With a learned potential, Reuss's bound at 300 K, on a structure that the potential relaxed and DFT didn't, we obtain for tetragonal Li13Cr3Mn2Si10HF10 (space group P4mm, no. 99) a MLFF Reuss bound on the bulk modulus at room temperature of 84.5 GPa.